{"compound": "silver chromium fluoride Ag₃CrF₇", "space_group": "Cm", "system": "(1 1 0) surface plane, terminated by F over Ag", "method": "r2SCAN", "WF [eV]": 6.6}
{"compound": "intermetallic Sc₂RuIn", "space_group": "P4/mmm", "system": "(1 0 0) surface plane, terminated by RuIn over 2 Sc", "method": "r2SCAN", "WF [eV]": 4.0}
{"compound": "palladium rhodium telluride Pd₂RhTe₄", "space_group": "C2/m", "system": "(1 0 0) surface plane, terminated by Pd over Te", "method": "r2SCAN", "WF [eV]": 4.9}
{"compound": "titanium oxide Ti₃O", "space_group": "P312", "system": "(101̄0) surface plane, terminated by Ti₆O over Ti₆O₂", "method": "r2SCAN", "WF [eV]": 3.1}
{"compound": "ordered Ba₀.₅Sr₀.₅As", "space_group": "P6̄2m", "system": "(112̄0) surface plane, terminated by a half layer of Sr over 2 Ba", "method": "r²SCAN+rVV10", "WF [eV]": 2.4}
{"compound": "intermetallic Mn₄Co₅Ga", "space_group": "P4/mmm", "system": "(1 0 0) surface plane, terminated by 5 Co over Mn₄Ga", "method": "r2SCAN", "WF [eV]": 4.0}
{"compound": "lanthanum rhodium silicide LaRhSi", "space_group": "P2₁3", "system": "(1 1 1) surface plane, terminated by a half layer of La over Rh", "method": "r2SCAN", "WF [eV]": 3.8}
{"compound": "NaAuIn2", "space_group": "Cmcm", "system": "(100) surface, ending in NaAuIn2 over NaAuIn2", "method": "r2SCAN", "WF [eV]": 3.8}
{"compound": "intermetallic RhSn₂", "space_group": "Cmce", "system": "(0 0 1) surface plane, terminated by Sn over 2 Rh", "method": "r2SCAN", "WF [eV]": 4.3}
{"compound": "barium rhodium ruthenium oxide Ba₃Rh₂RuO₉", "space_group": "R3m", "system": "(101̄1) surface plane, terminated by BaO over Ba, O, 2 O and Rh", "method": "r2SCAN", "WF [eV]": 2.9}
{"compound": "calcium tin germanide Ca₆Sn₂Ge", "space_group": "P6̄2m", "system": "(112̄1) surface plane, terminated by a half layer of Sn over CaGe", "method": "r2SCAN", "WF [eV]": 3.4}
{"compound": "intermetallic YPt₅Al₂", "space_group": "I4/mmm", "system": "(1 0 1) surface plane, terminated by Pt over Pt and Al", "method": "r2SCAN", "WF [eV]": 4.8}
{"compound": "Pt5SnSi", "space_group": "P4/mmm", "system": "(112) surface, ending in 2 Pt over PtSnSi", "method": "r2SCAN", "WF [eV]": 5.2}
{"compound": "calcium indium oxide Ca₆InO₈", "space_group": "Fm3̄m", "system": "(1 1 1) surface plane, terminated by a half layer of Ca over O", "method": "r2SCAN", "WF [eV]": 2.1}
{"compound": "lanthanum cobalt arsenide LaCo₂As₂", "space_group": "I4/mmm", "system": "(0 0 1) surface plane, terminated by La over As", "method": "r2SCAN", "WF [eV]": 2.5}
{"compound": "intermetallic Ca₆MgAl", "space_group": "I4/mmm", "system": "(1 0 3) surface plane, terminated by a half layer of Mg over Ca", "method": "r2SCAN", "WF [eV]": 2.8}